{"compound": "α-quartz SiO2(0001) with 9.7 geminal silanols per nm², then modified (added HF: 0.7 per nm²)", "system": "recoil ejection of F from the surface, PKA: F with 1 F–Si bond to the surface, depth from topmost atom: 2.44 Å, E_PKA = 10.22 eV, direction: outward normal, cell: 1.44 nm², temperature: 0 K, one trajectory", "method": "r²SCAN molecular dynamics", "rise of the F (at 5.39 fs) [Å]": 0.54, "rise of the F (at 11.33 fs) [Å]": 1.07, "rise of the F (at 16.97 fs) [Å]": 1.50, "rise of the F (at 25.81 fs) [Å]": 2.07, "rise of the F (at 34.54 fs) [Å]": 2.53, "rise of the F (at 45.2 fs) [Å]": 3.02}
{"compound": "initially bare Si(100), with buckled dimers (p(2×2)), then modified (added F: 3.4 per nm²)", "system": "recoil ejection of F from the surface, kick along the outward normal to the F atom, which has 1 F-Si bond to the surface and is outermost, 1.18 nm² cell at 0 K, one trajectory after a recoil of 6.846 eV", "method": "r²SCAN molecular dynamics", "rise of the F (at 6.76 fs) [Å]": 0.53, "rise of the F (at 14.9 fs) [Å]": 1.06, "rise of the F (at 25.24 fs) [Å]": 1.59, "rise of the F (at 36.06 fs) [Å]": 2.02, "rise of the F (at 51.62 fs) [Å]": 2.54}